| Compound | Method | Remark | Schottky barrier to the conduction band [eV] | Schottky barrier to the valence band [eV] | observed |
|---|---|---|---|---|---|
| P63/mmc Re(0001) on R-3c PrAlO3(0001) | r2SCAN+rVV10 with HSE06 band edges | this method failed a lab check: a barrier's change between two metals on one substrate; 4f levels left out | 1.39 | 4.05 | - |
| ML PtSe2/Pd(110) | r2SCAN+rVV10 with HSE06 band edges | this method failed a lab check: a barrier's change between two contacts, against spectra | 1.11 | 0.628 | - |
| Pnma NiSi(111) on P4/nmm NaMgAs(001) | r2SCAN+rVV10 with HSE06 band edges | this method failed a lab check: a barrier's change between two metals on one substrate | 0.832 | 0.923 | - |
| CdTe(001) with a Zr overlayer | r2SCAN with HSE06 band edges | this method failed a lab check: a barrier's change between two contacts on one III–V crystal; this method failed a lab check: a barrier's change between two nitrides or other such compounds on Si or Ge | 0.454 | 0.789 | - |
| rhombohedral Bi(01-12) on top of orthorhombic CaSO4(001) | r2SCAN+rVV10 with HSE06 band edges | this method failed a lab check: a barrier's change between two metals on one substrate | 3.61 | 4.61 | - |
| hexagonal Cd(0001) on top of trigonal GeO2(10-11) | r2SCAN+rVV10 with HSE06 band edges | this method failed a lab check: a barrier's change between two metals on one substrate | 1.26 | 4.17 | - |
| hexagonal Re(10-10) on top of tetragonal Sr2TiO4(001) | r2SCAN+rVV10 with HSE06 band edges | this method failed a lab check: a barrier's change between two metals on one substrate | 0.104 | 3.43 | - |
| trigonal Ta2C(0001) on top of cuprite Cu2O(111) | r2SCAN+rVV10 with HSE06 band edges | this method failed a lab check: a barrier's change between two metals on one substrate | 0.614 | 1.34 | - |
| Cmcm BaPd(010) on P213 RuSi(110) | r2SCAN+rVV10 with HSE06 band edges | this method failed a lab check: a barrier's change between two metals on one substrate | 0.448 | 0.249 | - |
| tetragonal MoO2(100) on top of L-Mg2NF(101), lattice match 2 | r2SCAN+rVV10 with HSE06 band edges | this method failed a lab check: a barrier's change between two metals on one substrate | 2.99 | 0.679 | - |
| P63/mmc Nb2GaC(0001) on F-43m CdS(111)A | r2SCAN+rVV10 with HSE06 band edges | this method failed a lab check: a barrier's change between two metals on one substrate | 0.214 | 1.90 | - |
| Fm-3m Pt(111) on Pbca HfO2(011) | r2SCAN+rVV10 with HSE06 band edges | this method failed a lab check: a barrier's change between two metals on one substrate | 3.36 | 2.65 | Pt on HfO2: Schottky barrier for electrons 3.3 eV (film, from band gap minus valence band offset, XPS), Schottky barrier for holes 2.8 eV (film, 298 K, insulator valence band top to Pt Fermi level, XPS valence band spectra) |
| trigonal Sb2Te(0001) on top of hexagonal CdS(11-20) | r2SCAN+rVV10 with HSE06 band edges | this method failed a lab check: a barrier's change between two metals on one substrate | 0.509 | 1.68 | - |
| orthorhombic Nb3B4(001) on top of rhombohedral NaYS2(0001) | r2SCAN+rVV10 with HSE06 band edges | this method failed a lab check: a barrier's change between two metals on one substrate | 0.238 | 2.94 | - |
| hexagonal Re(10-11) on top of cubic GaP(110) | r2SCAN+rVV10 with HSE06 band edges | this method failed a lab check: a barrier's change between two metals on one substrate | 1.10 | 1.11 | - |
| rhombohedral Zr3O(11-23) on top of cubic InP(110) | r2SCAN+rVV10 with HSE06 band edges | this method failed a lab check: a barrier's change between two metals on one substrate | 0.574 | 0.808 | - |